* IrF* on N-precovered Ir(111), 3.9 N nm⁻², surface cell area 1.03 nm²: rev-vdW-DF2 (remark: this method missed its lab check on clean surfaces) formation energy relative to Ir(s), HF(g) and H2(g) 1.35 eV, ΔE_ads relative to the clean surface (positive = weaker adsorption) 0.65 eV
* SiOC(CF3)(CHC(CF3)(O)) on Rh(100): rev-vdW-DF2 (remark: this method missed its lab check) ΔE_form against gas-phase H2O, CH4, SiH4, HF and H2 5.98 eV
* O_i near the SiO2/4H-SiC interface on the polar c-plane faces, 4.9 Å into the 4H-SiC from interface 2, the C face, (000-1), of 4H-SiC against SiO2, bonded to 1 C + 2 Si at charge +2, bonded to 3 Si at charge -2, Fermi level at the VBM of 4H-SiC, against O2 molecules: HSE (remark: one site in one model; not checked against measurements) ΔH_f (q = +2) 0.88 eV, ΔH_f (q = +1) 0.61 eV, ΔH_f (q = 0) 0.76 eV, ΔH_f (q = -1) 4.18 eV, ΔH_f (q = -2) 6.36 eV
* CHCHNH2 adsorbed on the Al-terminated NiAl(100) surface: optB88-vdW//rev-vdW-DF2 (remark: the same calculation in rev-vdW-DF2 missed its lab check) reaction energy to form it from the gases CH4, NH3 and H2 0.41 eV
* atomic O on the (0001) facet of Ru precovered with 1.9 N,N′-dimethylacetamidinate ligands per square nanometre, 1.59 nm² cell, Me-amd: N,N'-dimethylacetamidinate: optB88-vdW//rev-vdW-DF2 (remark: the same calculation in rev-vdW-DF2 missed its lab check on clean surfaces) formation energy (reference species: H2O(g), H2(g)) -0.69 eV